| Crystal | Symmetry | System | Theory | Result | measured |
|---|---|---|---|---|---|
| GaAl<sub>5</sub>P<sub>4</sub>As<sub>2</sub> | P3m1 | neutral Al-on-As antisite (next to 4 Al), 36-atom supercell | HSE06 hybrid DFT | theoretical largest energy gap near the Fermi level 0.388 eV; theoretical energy separation between the highest filled and lowest empty states 0.000 eV | - |
| Ca2Al2Se5 | P-3m1 | - | HSE06+D3(BJ) | theoretical largest energy gap near the Fermi level 1.731 eV; theoretical energy separation between the highest filled and lowest empty states 1.731 eV | - |
| Ge7SbSi16 | C2/m | close pair | HSE06 hybrid DFT | theoretical largest energy gap near the Fermi level 0.487 eV; theoretical energy separation between the highest filled and lowest empty states 0.000 eV | - |
| MgSe | Pmmn | - | optB86b-vdW | theoretical largest energy gap near the Fermi level 2.554 eV; theoretical energy separation between the highest filled and lowest empty states 2.554 eV | MgSe (zinc blende, F-43m): band gap = 4.05 eV (300 K) |
| LuIn17As18 | R3m | - | HSE06 hybrid DFT | theoretical largest energy gap near the Fermi level 0.619 eV; theoretical energy separation between the highest filled and lowest empty states 0.619 eV | - |
| SrNi2V2O8 | R-3 | neutral V vacancy, 52-atom cell | HSE06 hybrid DFT | theoretical largest energy gap near the Fermi level 2.152 eV; theoretical energy separation between the highest filled and lowest empty states 2.152 eV; total magnetization of the cell 3 Bohr magnetons; largest on-site spin moment 1.746 Bohr magnetons | - |
| cubic CaSiO<sub>3</sub> perovskite | - | Lu atom occupying a Ca lattice site, 1 out of 8 | HSE06 hybrid DFT | theoretical largest energy gap near the Fermi level 5.469 eV; theoretical energy separation between the highest filled and lowest empty states 0.000 eV | - |
| AgBi<sub>2</sub>Se<sub>3</sub>Cl | P2<sub>1</sub>/m | - | HSE06 hybrid DFT | theoretical largest energy gap near the Fermi level 1.112 eV; theoretical energy separation between the highest filled and lowest empty states 1.112 eV | - |